When orthorhombic ordered CdSn$_{0.5}$Ge$_{0.5}$As$_2$ (Fmm2) is calculated with DFT (LDA), the volume is 26 Å³/atom.
When orthorhombic ordered Mo$_{0.25}$W$_{0.75}$S$_2$ (Imm2) ((010)-plane biaxial strain: -3%) is calculated with PBE+D3(BJ), the volume is 17 Å³/atom.
When monoclinic O$_8$Ti$_3$W (C2/m) ((010)-plane biaxial strain: +2.25%) is calculated with CHGNet 0.3.0 (machine-learned potential), the volume is 11 Å³/atom.
We ran PET-OMat-S (machine-learned potential) on Li2TaTe2 (P-4m2) (remark: doubtful: it relaxed to a cell whose proportions differ from the given one's by over 8%) and found that its volume is 26 Å³/atom.
When cubic HfS$_2$ (hafnium(IV) sulfide) (Fd$\bar{3}$m) is calculated with DFT-PBE, the volume is 23 Å³/atom.
We ran DFT-r2SCAN on rhombohedral ordered In$_{0.5}$Al$_{0.5}$Sb (R3m) and found that its volume is 32 Å³/atom.
We ran DFT-r2SCAN on cubic Mo$_2$NbNi (Fm$\bar{3}$m) and found that its volume is 15 Å³/atom.
When orthorhombic ordered Zr$_{0.25}$Ti$_{0.75}$O$_2$ (C222) ((010)-plane biaxial strain: +1.5%) is calculated with rigid-ion Morse (force field), the volume is 12 Å³/atom.